Computed values

compound; system; theory; remark; spin density integrated over the atom's Voronoi cell [electrons]
ferroelectric orthorhombic hafnium oxide; N–Sr defect pair (N_O–Sr_Hf), charge 0, spin 1/2, on the O site with 3 Hf at a mean 2.10 Å, about C1 symmetry, nucleus: Hf with 6 O at 1.99 to 2.25 Å and 1 N at 2.16 Å, 2.16 Å from the atom with the most spin; PBEsol on HSE06 geometries; the electron may be partly the host's own; -0.007